First-principles data

Crystal & Symmetry & System & Method & Remark & Result \\
\hline
NaReF$_6$ & Fm-3m, cubic & - & SevenNet-0 (machine-learned potential) & - & lowest Γ-point phonon frequency excluding acoustic modes (imaginary reported as negative) 27.93 cm-1 \\
tetragonal CHN & - & - & LDA & doubtful: it relaxed to a cell whose proportions differ from the given one's by over 8% & lowest Γ-point phonon frequency excluding acoustic modes (imaginary reported as negative) 271.4 cm-1 \\
Al$_3$Te$_4$ & C2/m, monoclinic & - & PET-OMat-S (machine-learned potential) & - & lowest Γ-point phonon frequency excluding acoustic modes (imaginary reported as negative) 57.55 cm-1 \\
Fe12NiPd3 & Pm-3m & - & EAM (force field) & - & lowest Γ-point phonon frequency excluding acoustic modes (imaginary reported as negative) 98.11 cm-1 \\
CoNiPd$_2$ & P-6m2, hexagonal & - & EAM (force field) & - & lowest Γ-point phonon frequency excluding acoustic modes (imaginary reported as negative) 36.06 cm-1 \\
Zr$_5$Ga$_6$ & Cmmm, orthorhombic & - & PET-MAD-S 1.6 (machine-learned potential) & - & lowest Γ-point phonon frequency excluding acoustic modes (imaginary reported as negative) 59.37 cm-1 \\
C20H14N2S6 & P21/c & at 1.5 GPa & HSE06+D3(BJ) & - & lowest Γ-point phonon frequency excluding acoustic modes (imaginary reported as negative) 38.12 cm-1 \\
Sr2GaSiP & P21/m & - & PET-OMat-S (machine-learned potential) & - & lowest Γ-point phonon frequency excluding acoustic modes (imaginary reported as negative) 56.48 cm-1 \\
CoPd$_3$Ge$_2$ & P3m1, trigonal & - & PET-OMat-S (machine-learned potential) & - & lowest Γ-point phonon frequency excluding acoustic modes (imaginary reported as negative) 46.60 cm-1 \\
Be2Ge2P3As & C2 & - & PET-MAD-S 1.6 (machine-learned potential) & - & lowest Γ-point phonon frequency excluding acoustic modes (imaginary reported as negative) 130.2 cm-1 \\
LiTiIrSn & F-43m, cubic & - & LDA & - & lowest Γ-point phonon frequency excluding acoustic modes (imaginary reported as negative) 176.0 cm-1 \\
Ti$_3$Te$_4$ & R-3, rhombohedral & - & GGA-PBEsol & - & lowest Γ-point phonon frequency excluding acoustic modes (imaginary reported as negative) 55.63 cm-1 \\
TiBiO3 & Pm-3m & - & GGA-PBEsol & - & lowest Γ-point phonon frequency excluding acoustic modes (imaginary reported as negative) -78.98 cm-1 \\
ZnLi2SiTe4 & I-42m & - & GGA-PBEsol & - & lowest Γ-point phonon frequency excluding acoustic modes (imaginary reported as negative) 47.68 cm-1 \\
Sc3Ni2Cu & P-3m1 & - & MACE-MPA-0 (machine-learned potential) & - & lowest Γ-point phonon frequency excluding acoustic modes (imaginary reported as negative) 69.84 cm-1 \\
Ba$_3$La$_6$CoRu$_2$ & P-31m, trigonal & - & GGA-PBEsol & - & lowest Γ-point phonon frequency excluding acoustic modes (imaginary reported as negative) 21.06 cm-1 \\
ScAg$_2$BiS$_4$ & P2/m, monoclinic & - & PET-MAD-S 1.6+D3(BJ) (machine-learned potential) & - & lowest Γ-point phonon frequency excluding acoustic modes (imaginary reported as negative) 35.40 cm-1 \\
Sr$_2$SnI$_6$ & R-3m, rhombohedral & - & LDA & - & lowest Γ-point phonon frequency excluding acoustic modes (imaginary reported as negative) 17.42 cm-1 \\
Hf4C3Se & Cmmm & - & MACE-MPA-0 (machine-learned potential) & - & lowest Γ-point phonon frequency excluding acoustic modes (imaginary reported as negative) 62.63 cm-1 \\
Ba2PtNiSb2 & P-6m2 & - & MACE-MPA-0 (machine-learned potential) & - & lowest Γ-point phonon frequency excluding acoustic modes (imaginary reported as negative) 34.44 cm-1 \\
AuAg2Sn3 & P63/mmc & - & SevenNet-0 (machine-learned potential) & - & lowest Γ-point phonon frequency excluding acoustic modes (imaginary reported as negative) 23.69 cm-1 \\
MnNiAl2 & P4/mmm & - & r²SCAN & - & lowest Γ-point phonon frequency excluding acoustic modes (imaginary reported as negative) 177.6 cm-1 \\
Ag$_2$Cu$_7$ & Immm, orthorhombic & - & EAM (force field) & - & lowest Γ-point phonon frequency excluding acoustic modes (imaginary reported as negative) 49.11 cm-1 \\
BeZnSeTe & Pmm2, orthorhombic & (010) plane strained biaxially by -1% & r²SCAN & - & lowest Γ-point phonon frequency excluding acoustic modes (imaginary reported as negative) 85.28 cm-1; average high-frequency dielectric constant 6.744; n$_∞$ (orientational average) 2.597 \\